Q: What does rev-vdW-DF2 give for the band of the C-C stretch of CH bonded to two C and Ru (mixed with the bend of CH bonded to two C and Ru; the highest in wavenumber of 4 such; 4 modes per cell) at the reacting site after the step RuCp2 → C10H9Ru* + H* (RuCp2 dissociates at a C-H bond of a ring) on uncovered (0001) face of ruthenium (1.0 nm² supercell) (remark: not checked against measurements; the product may have lower forms)?
A: The infrared intensity I⊥ (per cell, field perpendicular to the surface plane) is 0.1 km/mol.

Q: What does DFT-r2SCAN give for O on N's site next to O on N's site in h-BN (space group P63/mmc) (at the measured lattice, charge 0)?
A: The Bader charge on a single N atom at 3.0 Å from the defect centre is -2.23 e, the q_Bader(B) for one atom 3.1 Å from the defect center (lower of 2 distinct values at this distance) is 1.43 e, the q_Bader(B) for one atom 3.1 Å from the defect center (higher of 2 distinct values at this distance) is 2.21 e, the Bader charge on a single N atom at 3.1 Å from the defect centre is -2.21 e, the Bader charge on a single N atom at 3.4 Å from the defect centre is -2.21 e and the Bader charge on a single N atom at 3.5 Å from the defect centre is -2.22 e.

Q: What does r²SCAN+rVV10 give for polar orthorhombic (Pca21) Hf0.5Zr0.5O2 with Ca on 6.25% of the cation sites and compensating vacancies on 3.12% of the O sites ((001) film at +2% biaxial strain, one quasi-random Hf15Zr15Ca2O62 cell, uniform polarization reversal with oxygen crossing the cation planes, through Pbcm) (remark: this method missed its lab check; real films switch at far lower fields)?
A: The intrinsic coercive field for forward switching, from the steepest slope of the energy path is 17.4 MV/cm and the ideal coercive field from the steepest point of the switching energy profile, backward is 17.3 MV/cm.

Task: estimate the PBEsol on r²SCAN+rVV10 geometries result for a Pca2_1 Hf₀.₅Zr₀.₅O₂(111) ferroelectric capacitor with Ir(111) electrodes under short-circuit boundary conditions (6 cation planes thick, ordered alloy, fcc Ir strained to fit the film, abrupt single-domain model, polarization counted from cubic fluorite, with 1/2 H added for each outermost cation at its top interface, polarized away from the top interface) (remark: not checked against measurements).
Answer: internal electric field along the film normal (positive along the polarization) 0.6 MV/cm